r2SCAN+rVV10//rev-vdW-DF2 predicts that the reaction Ru(cod)(CO)3* → Ru(CO)3* + cod* on Ru(0001) (cod: 1,5-cyclooctadiene) (remark: the same calculation in rev-vdW-DF2 missed its lab check) has an energy of the transition state relative to the gas-phase reactant of -2.57 eV.
RPBE//rev-vdW-DF2 gives the reaction MoO2Cl2* → MoO2Cl* + Cl* on Mo(110) precovered with 5.3 H per nm² (1.12 nm² cell) an energy of the transition state relative to the gas-phase reactant of -2.35 eV and an energy of the transition state less that on the clean surface, both relative to the gas of 0.04 eV.